Calculations on CoZn5O6 (Cm) with rigid-ion Morse (force field) (remark: not the ground state) yield a lowest zone-center optical phonon frequency (negative if imaginary) of 96.53 cm^-1.
With PET-OMat-S (machine-learned potential), we obtain for Mn2STe (R-3m) (remark: not the ground state) a lowest zone-center optical phonon frequency (negative if imaginary) of 92.59 cm^-1.
Calculations on Al2PSb (R3m) (biaxially strained by -1% in the (0001) plane) with DFT (LDA) yield a lowest zone-center optical phonon frequency (negative if imaginary) of 73.68 cm^-1.
Calculations on AlBN2 (P3m1) (+2.25% shear strain between [1-100] and [11-20]) with DFT (PBE) yield a lowest zone-center optical phonon frequency (negative if imaginary) of 302.0 cm^-1.